Ca2Li10O7 in P-3m1, no. 164 by r²SCAN => ΔE_f -2.23 eV per atom
BiSe in Pnnm by r²SCAN+rVV10 => ΔE_f -0.26 eV per atom [experimental value: BiSe (P-3m1): formation enthalpy = -46.1 kJ/mol, or -0.2389 eV/atom (298.15 K)]
FeNaCl4 in Cmcm, no. 63 by r²SCAN+rVV10 => ΔE_f -1.49 eV per atom
Hf2CaSrO6 in R3, no. 146 by PBE0 => ΔE_f -3.46 eV per atom